Formula  Symmetry  Case  Functional  Remark  Result
TaRhNiMn  I-4m2  -  HSE06  doubtful: it relaxed to a cell whose proportions differ from the given one's by over 8%  DOS within ~0.4 eV of EF 0.339 states/eV per atom; largest on-site spin moment 4.256 μB
ScZn2  P-62m  -  r²SCAN  -  DOS within ~0.4 eV of EF 0.480 states/eV per atom; total-energy difference E − E_P6/mmm 17.71 meV atom⁻¹
Hf5TiS6  P-62m  (0001)-plane biaxial strain: +2%, cell clamped out of plane  r²SCAN  -  DOS within ~0.4 eV of EF 0.136 states/eV per atom; energy relative to the unstrained structure 13.98 meV atom⁻¹; ⟨σ∥⟩ (tension positive) 6.377 GPa
Hf3Fe2Ni  P4/mmm  -  vdW-DF2  -  DOS within ~0.4 eV of EF 0.843 states/eV per atom
In7N3As3Sb  Imm2  uniaxial strain ε = -0.8% along [001]  HSE06  -  DOS within ~0.4 eV of EF 0.086 states/eV per atom; energy relative to the unstrained structure 0.290 meV atom⁻¹; stress along the uniaxial loading direction (positive for tension) -0.313 GPa
Hf3As4  I-43d  -  HSE06  -  DOS within ~0.4 eV of EF 0.114 states/eV per atom
Nb2SiGeSe2  P-4m2  -  r2SCAN+D3(BJ)  -  DOS within ~0.4 eV of EF 0.421 states/eV per atom; highest Gamma-point phonon wavenumber of the calculated cell 439.4 1/cm
MgMn3AuSn  R3m  -  PBEsol  not the ground state; doubtful  DOS within ~0.4 eV of EF 1.151 states/eV per atom; highest Gamma-point phonon wavenumber of the calculated cell 266.8 1/cm
AuPbBi  F-43m  -  SCAN  doubtful  DOS within ~0.4 eV of EF 0.351 states/eV per atom
1T-VSe2  P-3m1  -  HSEsol  -  DOS within ~0.4 eV of EF 0.367 states/eV per atom; spin polarisation near the Fermi level 80.78 %; largest on-site spin moment 1.308 μB
BaMgAl3  F222  -  HSE06  -  DOS within ~0.4 eV of EF 0.299 states/eV per atom
LaGdCo6B4  P6/mmm  -  PBEsol+SOC  -  DOS within ~0.4 eV of EF 0.609 states/eV per atom; largest on-site spin moment 6.716 μB; largest magnitude of the atomic orbital moment μL 0.037 μB; mixing enthalpy with respect to P6/mmm GdCo3B2 and P6/mmm LaCo3B2 5.444 meV atom⁻¹
Hf3Ti6CN2  C2/m  -  r2SCAN+D3(BJ)-ATM+SOC  -  DOS within ~0.4 eV of EF 0.592 states/eV per atom
Sr3AlO  Pm-3m  -  PBEsol  -  DOS within ~0.4 eV of EF 0.704 states/eV per atom
Ti2MoNi  Cmmm  -  PBEsol  -  DOS within ~0.4 eV of EF 0.921 states/eV per atom
Sc3Ti3Ru2Al4  I4/mmm  -  mBEEF  -  DOS within ~0.4 eV of EF 0.714 states/eV per atom; mixing enthalpy with respect to P4/mmm Sc3RuAl2 and P4/mmm Ti3RuAl2 30.47 meV atom⁻¹
BaPtSn2Si  I4mm  -  HSE12s  -  DOS within ~0.4 eV of EF 0.274 states/eV per atom; Hill-averaged shear modulus GH 47.22 GPa; aggregate Young's modulus Y (VRH) 117.7 GPa; C11 137.2 GPa; C12 40.67 GPa; C13 51.25 GPa
Cu2AuAg6Sn3  C2/m  -  LDA  -  DOS within ~0.4 eV of EF 0.308 states/eV per atom
SrCu2O3  Cmmm  at 10 GPa  mBEEF  -  DOS within ~0.4 eV of EF 0.288 states/eV per atom
Fe4SbAs  Imma  -  PBEsol  -  DOS within ~0.4 eV of EF 0.971 states/eV per atom; spin polarisation near the Fermi level -24.03 %; largest on-site spin moment 2.535 μB
Y2CuAgSn  Pm  -  r2SCAN+D3(BJ)-ATM  -  DOS within ~0.4 eV of EF 0.622 states/eV per atom
GaAl5N5P  P3m1  biaxial ε∥ = +2%, (0001) plane  r²SCAN  -  DOS within ~0.4 eV of EF 0.038 states/eV per atom; ⟨σ∥⟩ (tension positive) 5.936 GPa
GeSi11C2  R3m  -  PBEsol  -  DOS within ~0.4 eV of EF 0.129 states/eV per atom; Hill-averaged shear modulus GH 56.86 GPa; aggregate Young's modulus Y (VRH) 143.2 GPa; C11 158.9 GPa; C12 55.95 GPa; C13 58.15 GPa
MnPdNi10  C2/m  -  r2SCAN+rVV10  -  DOS within ~0.4 eV of EF 0.937 states/eV per atom; spin polarisation near the Fermi level -69.03 %; largest on-site spin moment 3.683 μB
cobalt ditelluride  Pa-3  -  LDA  -  DOS within ~0.4 eV of EF 0.713 states/eV per atom
Co9CuPd2  Immm  -  HSE06  doubtful: the cell isn't fully relaxed  DOS within ~0.4 eV of EF 0.310 states/eV per atom; spin polarisation near the Fermi level -32.51 %; largest on-site spin moment 2.260 μB
W2PbP  Cmm2  -  r²SCAN  -  DOS within ~0.4 eV of EF 0.591 states/eV per atom; highest Gamma-point phonon wavenumber of the calculated cell 373.5 1/cm
In2Al4N3As3  P3m1  -  LDA  -  DOS within ~0.4 eV of EF 0.103 states/eV per atom
TiWMo2Si8  P4/mmm  -  MS0  -  DOS within ~0.4 eV of EF 0.218 states/eV per atom
Ni2SnPbO6  R3  -  PBEsol+SOC  -  DOS within ~0.4 eV of EF 0.569 states/eV per atom; largest on-site spin moment 1.534 μB; largest magnitude of the atomic orbital moment μL 0.149 μB
Mg2HfZr3In6  I4mm  under 1.5 GPa pressure  PBEsol  -  DOS within ~0.4 eV of EF 0.547 states/eV per atom
GeTiS2Se2  P3m1  -  r2SCAN-L  -  DOS within ~0.4 eV of EF 0.229 states/eV per atom